Calculated properties

When a Si atom (in C4H13N2Si; bonded to H and 2 N, and to Ti of the surface) of the adsorbed product of the step SiH(NMe2)3 → SiH(NMe2)2* + NMe2* on clean TiN(100) (coverage 0.86 per nm²) is calculated with r2SCAN ΔSCF on r2SCAN+rVV10 geometries (remark: not checked against measurements; the program warned about the relaxation's electronic state; the product may have lower forms; the hole is probably overscreened in this small cell), the core-level Si 2p3/2 binding-energy shift (relative to Si bonded to H and 3 N in gaseous SiH(NMe2)3, after adding the adsorbate-free surface's work function) is -3.19 eV and the final-state (screening) part of the Si 2p3/2 shift (relative to Si bonded to H and 3 N in gaseous SiH(NMe2)3, after adding the adsorbate-free surface's work function) is -2.37 eV. When an O atom (neighbours Ga at 1.85 Å (which has 4 O), Ga at 1.95 Å (4 O), In at 2.19 Å (6 O), Zn at 2.29 Å (4 O)) in amorphous In-Ga-Zn oxide (In:Ga:Zn = 2:1:1) (defect-free, quenched sample 8) is calculated with DFT-r2SCAN (remark: not checked against measurements; a learned potential made the glass), the initial-state O 1s binding-energy shift (relative to its element's mean in the defect-free film) is 0.96 eV. We ran DD-PBE0 on HSE06 geometries on the Va_Al–Si_Al complex in wurtzite AlN (charge +1, spin 3/2, about C1 symmetry, nucleus: Al with 4 N at 1.87 to 1.89 Å, 1.87 Å from the atom with the most spin) (remark: the ground state is unsure; the sign means little, as η is near 1) and found that its quadrupole coupling eQVzz/h of ²⁷Al is -2.76 MHz. We ran HSE06 on r2SCAN geometries on a metal with a share of the trapped electrons at interstitial H (charge -1; with two electrons trapped on metals) in amorphous gallium zinc oxide with an atomic Ga:Zn ratio of 2:1 (remark: such values missed their lab check; a learned potential made the glass; some sites aren't minima in HSE06; most sites include a lasting rearrangement of the glass) and found that its size of the quadrupole coupling C_Q of ⁷¹Ga (mean over 39 sites where that is Ga) is 27.8 MHz, its size of the quadrupole coupling C_Q of ⁷¹Ga (lowest of 39 sites where that is Ga) is 12.9 MHz, its size of the quadrupole coupling C_Q of ⁷¹Ga (highest of 39 sites where that is Ga) is 51.9 MHz, its scatter (1σ) of the size of the quadrupole coupling C_Q of ⁷¹Ga (over 39 sites where that is Ga) is 8.9 MHz, its size of the quadrupole coupling C_Q of ⁷¹Ga (mean over the 34 sites where it's bonded to 3 O) is 26.7 MHz and its size of the quadrupole coupling C_Q of ⁷¹Ga (mean over the 3 sites where it's bonded to 4 O) is 26.3 MHz. We ran DFT-r2SCAN on La diffusing by the vacancy mechanism in NiSi (No. 62) (on Si's site, paired with a vacancy of Si, axes b < a < c) (remark: this method missed its lab check; may not be converged with the cell's size; an upper bound) and found that its activation energy of diffusion at a fixed vacancy concentration is -0.50 eV. When an O atom (in MoO2; bonded to Mo, and to Ge of the surface) of the adsorbed product of the step MoO2Cl* → MoO2* + Cl* (earlier: MoO2Cl2 dissociates at its bond to Cl) on bare Ge(100) slab with p(2×2) dimer buckling (coverage 0.78 per nm²) is calculated with r2SCAN on r2SCAN+rVV10 geometries (remark: the product may have lower forms), the Bader charge of O (ground state) is -1.11 e, the Bader charge of O (with the core hole, counting its charge) is -0.72 e and the adsorbate's gain of Bader electrons with the core hole (which overstates the charge transfer) is 0.56. When SiC (No. 216) (in biaxial tension in (111), equal strains in the plane, free along its normal) is calculated with DFT-r2SCAN, the in-plane normal stress (along [1-10], at the highest stress, positive in tension) is 47.8 GPa, the in-plane normal stress (perpendicular to [1-10] in the plane, at the highest stress, positive in tension) is 47.8 GPa, the shortest Si-C distance (among the unstrained crystal's neighbours, at the highest stress) is 1.86 Å and the longest Si-C distance (among the unstrained crystal's neighbours, at the highest stress) is 2.21 Å. We ran rev-vdW-DF2 on SiH₂Cl on Si-terminated NbSi₂(101̄2) with 7.8 preadsorbed CH₃O per nm² (1.53 nm² cell) (remark: the surface itself rearranges) and found that its net Bader charge on the adsorbate is -0.58 e, its work function change on adsorption is 0.31 eV and its highest harmonic wavenumber of the adsorbate is 2085 cm-1. When one impact of a neutral 15 eV Ar atom on initially bare Si(100), with buckled dimers (p(2×2)), after adding 10.2 Cl per nm² (incident along the normal, aimed at a point 0.1 Å from the highest atom, which is Cl, on a line that passes 0.10 Å from Cl 1.0 Å above the top and 1.68 Å from Si at the top, slab at 0 K, at the moment of the greatest force on the projectile) is calculated with RPBE on r2SCAN geometries (remark: not checked against measurements; one trajectory, not a mean), the potential energy (relative to the slab at rest and the projectile far away) is 7.50 eV. When Zn_3 on β-Si₃N₄(101̄0) (4.5 NH₂ nm⁻² and 4.5 NH nm⁻²) (lowest form found, unreacted with the surface) is calculated with DFT-PBEsol (remark: the same calculation in r2SCAN+rVV10 missed its lab check), the binding energy per atom against isolated adatoms (positive if bound) is 0.29 eV, the energy to detach one atom as an isolated adatom is 0.68 eV, the energy per atom relative to the bulk metal is 1.19 eV and the binding energy per atom against free atoms (positive if bound) is 0.40 eV. When near-interfacial V_O in an amorphous La₂O₃/SiO₂ bilayer, both layers amorphous (5.9 Å into the amorphous SiO2 from interface 1, total charge +1, reaction: Si-H-Si → Si-Si + H on a nearby anion) is calculated with r2SCAN + transition-state theory with a kT/h prefactor (remark: one path at one site in one model; not checked against measurements), the log10 of the zero-point-corrected forward rate per second (at 125 °C) is -16.4 and the log10 of the zero-point-corrected forward rate per second (at 400 °C) is -4.2. When an intact Hf–O bond close to the HfO₂/Si(001) interface (1.7 Å into the amorphous HfO2 from interface 1, the upper (001) face of Si against HfO2, total charge 0, reaction: Hf-O + NH3 → Hf-NH2 + H-O) is calculated with DFT-r2SCAN (remark: one path at one site in one model; the bonds that change differ from those named; not checked against measurements), the forward barrier is 1.50 eV, the reverse barrier is 0.47 eV and the reaction energy (final less initial state) is 1.03 eV. When a single Pd adatom on bare ZrN(100) is calculated with RPBE (remark: the same calculation in r2SCAN+rVV10 missed its lab check on metal adatoms; the program warned about an electronic state), the adsorption energy from the free atom (negative if bound) is -2.385 eV. When a Kᵢ center in CdI2-type HfS₂ (with the pure elements as reservoirs) is calculated with DFT-HSE06 (remark: a lower state may be missing; not checked against measurements), the formation energy with Fermi level in mid gap is -0.76 eV, the most stable charge with Fermi level in mid gap is 1 e and the formation energy with Fermi level at valence band top (charge +1) is -1.70 eV. We ran TASK on r2SCAN geometries on α-Ga₂O₃ (R-3c) with F at 2.08% of the O positions and a dopant density of 1.3 × 10²¹ /cm³ (periodic array of neutral dopants, at the undoped r2SCAN lattice, no spin-orbit coupling) (remark: not checked against measurements) and found that its shift of the valence band edge on doping (aligned at the host's cores) is -0.043 eV, its spectral weight kept by the valence band edge is 95 %, its share of the valence band edge on F is 0.1 %, its shift of the conduction band edge on doping (aligned at the host's cores) is -0.119 eV, its spectral weight kept by the conduction band edge is 99 % and its share of the conduction band edge on F is 0.5 %. We ran PBEsol on r2SCAN geometries on an extra Mo atom in densified amorphous SiO2 (charge 0, mean over cells) (remark: not checked against measurements; the glass is a bond-switching model) and found that its barrier to migrate 10 Å from its lowest site is 2.22 eV. When the band of the symmetric Ru-N stretch of NH2 bonded to two Ru (one mode per cell) at the reacting site before the step NH2* → NH* + H* (earlier: NH2 is adsorbed alone) on clean (0001) surface of ruthenium (1.0 nm² cell) is calculated with r2SCAN+rVV10 (remark: not checked against measurements), the infrared intensity (per cell, field normal to the surface) is 0.5 km/mol. We ran RPBE on r2SCAN+rVV10 geometries on free-standing defect-free graphene with one In adatom, at 6% biaxial tensile strain (remark: not checked against measurements) and found that its barrier to pass through the sheet from where it lands is 9.41 eV. We ran r2SCAN ΔSCF on r2SCAN+rVV10 geometries on a C atom (in C3H9Si; bonded to 3 H and Si; C-Si 1.85 Å; one of 2 alike) of reacted SiMe3Cl (split into C3H9Si (on O) and Cl (on Hf)) on clean amorphous HfO₂ (coverage 0.84 per nm²) (remark: its lab check passed, but had no case like this; one small patch, and a learned potential made the glass; other products may be lower) and found that its core-level C 1s binding energy (from the vacuum level of the adsorbate-free surface, calibrated to one measured line) is 288.99 eV. When a Zn atom (bonded to 4 O at 1.95 to 2.00 Å) in amorphous indium zinc oxide with an atomic In:Zn ratio of 1:5 (defect-free, quenched sample 5) is calculated with DFT-r2SCAN (remark: such values missed their lab check; a learned potential made the glass), the quadrupole coupling C_Q of ⁶⁷Zn is 15.2 MHz and the field-gradient asymmetry η is 0.46. When polar orthorhombic (Pca21) ZrO2 with Na on 6.25% of the cation sites and compensating vacancies on 4.69% of the O sites (stress-free, one quasi-random Zr30Na2O61 cell, single domain, axis 1 the long one and 3 along the polarization as counted from fluorite) is calculated with DFT-HSE06 (remark: not checked against measurements), the elastic constant C44 is 70 GPa, the elastic constant C55 is 64 GPa and the elastic constant C66 is 89 GPa. We ran transition-state theory on r2SCAN+rVV10 on one NH3 molecule in organosilicate glass (SiCOH) with CH3/Si = 1/3 (Si₃₀C₁₀O₅₅H₃₀ model) (at one cell's bottleneck, centred 1.11 Å from the nearest atom of the undisturbed glass, closest contact H to H 2.08 Å) (remark: not checked against measurements; the glass is a bond-switching model; may hold only below about 10^5 Pa; a lower path may be missing; the top is approximate, as no saddle converged; uncertain by an order of magnitude or more; a real film may be far more permeable) and found that its log10 of the permeability in mol/(m s Pa) (that cell's, dilute gas, 25 °C) is -19.9. We ran DD-RSH-CAM on a Gd_In center in cubic In₂O₃ (on the 24d site with 6 O neighbours at a mean 2.19 Å) (remark: a further charge may be stable) and found that its only stable charge is 0.00 e. We ran HSE06 on r2SCAN geometries on an In atom (bonded to 6 O; 4.00 Å from the defect) at an O vacancy holding one H (charge +1; as H on metal; the missing O was bonded to 3 In and 1 Zn; nearest metals In at 1.8 Å, Zn at 2.0 Å, In at 2.2 Å, Ga at 3.5 Å and Zn at 3.7 Å) in In-Ga-Zn oxide (amorphous, 2:1:2 metal atomic ratio) (remark: such values missed their lab check, which had only other elements; a learned potential made the glass; includes a lasting rearrangement of the glass) and found that its quadrupole coupling C_Q of ¹¹⁵In is -231 MHz. We ran LDA on r2SCAN+rVV10 geometries on a free-standing (111) film of 6 cation layers cut from monoclinic (P21/c) ZrO2 (bare, doped with 2 La for Zr and 1 O vacancy per 49 Å² cell, dopants in the outermost cation layer) (remark: the same calculation in r2SCAN+rVV10 missed its lab check) and found that its segregation energy from the film's middle (negative if favorable) is -1.517 eV per La. We ran r2SCAN-D4//ωB97X-D3(BJ) on the reaction of Sn(NH₂)Cl₃ with NH₃ to form Sn(NH₂)₂Cl₂ and HCl in the gas phase (remark: the same calculation in ωB97M-V missed its lab check on activation energies; the saddle lies below the separated products) and found that its activation enthalpy at 298 K (from separated reactants, singlet path) is 27.9 kJ/mol. We ran one-shot HSE06 on r2SCAN+rVV10 orbitals and geometries on an isolated slab with 8 metal-atom layers built from bulk ferroelectric Pca21 ZrO₂ in the (011) orientation (polar axis c, with 3 × (O replaced by 2 F) on each face per 38 Å² cell) (remark: not checked against measurements; the k-mesh can miss a band edge) and found that its electron affinity (polarization's positive face) is 4.10 eV and its electron affinity (polarization's negative face) is 4.47 eV. When the reaction RhCp(CO)2* → Rh(cyclo[CCHCHCHCH])(CO)2* + H* on Rh(100) is calculated with RPBE//rev-vdW-DF2 (remark: an adsorbate's ring lies on the surface, and has nearly left its metal), the activation barrier from the adsorbed reactant is 0.37 eV. When gaseous AlMe (name: methylaluminium) is calculated with binary-encounter-Bethe (BEB) theory on G0W0 levels//ωB97X-D3(BJ) (remark: this method missed its lab check), the peak total electron-impact ionization cross section is 7.46 Å². When Al(CH3)2 adsorbed on Al-terminated Al3Ti(110) precovered with 17.1 Al per nm² (1.4 nm² cell) is calculated with rev-vdW-DF2, the shortest bond from adsorbate Al to surface Al is 2.87 Å, the Al-C bond length within the adsorbate is 2.00 Å and the C-H bond length within the adsorbate is 1.10 Å. We ran B3LYP-D4/C-PCM on Si–O bond cleavage in Si(OSiH₃)₃-OSiH₃ (SiO₂ cluster model) by HO₂⁻ in aqueous solution with the anion's O–O bond left intact (3 further explicit waters, etchant at 1 mol/L, associative path) (remark: this method missed its lab check) and found that its Gibbs energy rise at 25 °C (between the two points that set ωB97M-V's barrier) is 65.4 kJ/mol. When the substitutional-interstitial W-O pair (W on the Mo site) in Mo (No. 229) (108-site supercell, 1.94 Å apart, sharing no host neighbours, O beside 4 Mo) is calculated with RPBE on rescaled r2SCAN geometries (remark: not checked against measurements), the binding energy (positive if they attract) is -0.172 eV.